Computed values

thorium titanium bromide (ThTiBr8) in I-4, No. 82 / r²SCAN+rVV10 / computed Kane energy of the transition across the least direct gap: 0.01 eV
NaCa4Ta3S12 in P21/c, gap: HSE06, wavelength: 589, thickness: 500 / DFT (r2SCAN) / computed Kane energy of the transition across the least direct gap: 0.21 eV
Cl6MgTe in P-31m, No. 162 / r²SCAN+rVV10 / computed Kane energy of the transition across the least direct gap: 2.63 eV
Na2CdTe2 in Ibam / r²SCAN+rVV10 / computed Kane energy of the transition across the least direct gap: 3.12 eV
SnNb2O6 in C2/c / DFT (r2SCAN) / computed Kane energy of the transition across the least direct gap: 0.28 eV
FSeY in P63/mmc, No. 194 / DFT (r2SCAN) / computed Kane energy of the transition across the least direct gap: 2.11 eV
Br2NbO in C2, No. 5 / r²SCAN+D4 / computed Kane energy of the transition across the least direct gap: 0.00 eV
AgAsSi in R3m, No. 160 / DFT (r2SCAN) / computed Kane energy of the transition across the least direct gap: 3.38 eV / computed height of the onset of absorption above the band gap: 0.51 eV
B3BeC2K in P212121, No. 19 / r²SCAN+rVV10 / computed Kane energy of the transition across the least direct gap: 0.00 eV
BrSSc in Pmmn, No. 59, gap: G0W0, wavelength: 589, thickness: 500 / DFT (r2SCAN) / computed Kane energy of the transition across the least direct gap: 0.00 eV
calcium titanium tin oxide (Ca2TiSnO6) in P21/c, No. 14 / DFT (r2SCAN) / computed Kane energy of the transition across the least direct gap: 0.62 eV
BaKPS4 in Pnma, No. 62 / r²SCAN+rVV10 / computed Kane energy of the transition across the least direct gap: 0.03 eV
ClInSb2Se4 in C2/m, No. 12 / r²SCAN+rVV10 / computed Kane energy of the transition across the least direct gap: 0.06 eV
As3IrSi3 in Cm, No. 8, gap: HSE06, wavelength: 589, thickness: 500 / r²SCAN+rVV10 / computed Kane energy of the transition across the least direct gap: 0.74 eV
LiSbSe2 in P-3m1, No. 164 / r²SCAN+D4 / computed Kane energy of the transition across the least direct gap: 0.69 eV / computed height of the onset of absorption above the band gap: 0.43 eV
Br2F2NaSb in P-1, No. 2, gap: HSE06, wavelength: 589, thickness: 500 / DFT (r2SCAN) / computed Kane energy of the transition across the least direct gap: 0.00 eV
radium thorium telluride (RaThTe4) in P21, No. 4, gap: G0W0, wavelength: 1064, thickness: 500 / r²SCAN+rVV10 / computed Kane energy of the transition across the least direct gap: 2.72 eV
sodium thallium fluoride (Na3TlF6) in R3, No. 146, gap: HSE06, wavelength: 589, thickness: 500 / DFT (r2SCAN) / computed Kane energy of the transition across the least direct gap: 0.04 eV
AgGe2LiTe3 in Cm, No. 8, gap: HSE06, wavelength: 589, thickness: 500 / DFT (r2SCAN) / computed Kane energy of the transition across the least direct gap: 1.52 eV
AsB3S3Se3 in Pa-3, No. 205, gap: HSE06, wavelength: 589, thickness: 500 / DFT (r2SCAN) / computed Kane energy of the transition across the least direct gap: 0.00 eV
ZnInGaTe4 in I-4 / r²SCAN+rVV10 / computed Kane energy of the transition across the least direct gap: 4.25 eV / computed height of the onset of absorption above the band gap: 0.24 eV
rubidium magnesium arsenide (RbMgAs) in P4/nmm, No. 129 / r²SCAN+rVV10 / computed Kane energy of the transition across the least direct gap: 5.91 eV / computed height of the onset of absorption above the band gap: 0.14 eV
potassium silver sulfide (KAg3S2) in Fd-3m, No. 227 / DFT (r2SCAN) / computed Kane energy of the transition across the least direct gap: 0.00 eV
α-OSn in P4/nmm, No. 129 / DFT (r2SCAN) / computed Kane energy of the transition across the least direct gap: 1.49 eV
K2SnP2 in Ibam, gap: HSE06, wavelength: 589, thickness: 500 / DFT (r2SCAN) / computed Kane energy of the transition across the least direct gap: 0.04 eV
magnesium cadmium selenide (MgCd3Se4) in P-43m, No. 215 / DFT (r2SCAN) / computed Kane energy of the transition across the least direct gap: 10.05 eV / computed height of the onset of absorption above the band gap: 0.08 eV
InNOSr in P63mc, No. 186 / DFT (r2SCAN) / computed Kane energy of the transition across the least direct gap: 5.07 eV / computed height of the onset of absorption above the band gap: 0.03 eV
sodium rhenium phosphide (NaReP2) in P63/mmc, No. 194 / r²SCAN+rVV10 / computed Kane energy of the transition across the least direct gap: 2.28 eV
Ga2HSe2Si in P-3m1, No. 164 / r²SCAN+rVV10 / computed Kane energy of the transition across the least direct gap: 0.03 eV / computed height of the onset of absorption above the band gap: 0.62 eV
RbPt2S3 in R-3m / r²SCAN+rVV10 / computed Kane energy of the transition across the least direct gap: 0.28 eV / computed height of the onset of absorption above the band gap: 0.06 eV
tetragonal ZrOS in P4/nmm / DFT (r2SCAN) / computed Kane energy of the transition across the least direct gap: 0.00 eV / computed height of the onset of absorption above the band gap: 0.83 eV
B3O6Sb in C2, No. 5 / DFT (r2SCAN) / computed Kane energy of the transition across the least direct gap: 1.63 eV